Calculated properties

AlP [P42/mnm, no. 136], (001) facet, 15.6 Å film / WC (remark: doubtful: it includes the strain energy of another functional's geometry) / surface energy 0.9 J/m2
AlGa3Au4Sr2 [C222, no. 21], palladium incorporated on the gold sublattice (site 3 of 3), 1 in 12 / HSE06 / density of electronic states g(E) within roughly 0.4 eV on either side of the Fermi level 0.391 states/eV per atom